DFT results

With B1WC, we obtain for In2IClBr4 (space group P1) (remark: doubtful: it includes the strain energy of another functional's geometry) an E$_{mix}$ (ref. InClBr$_2$ and InIBr$_2$, both Cm) of -0.253 meV/atom.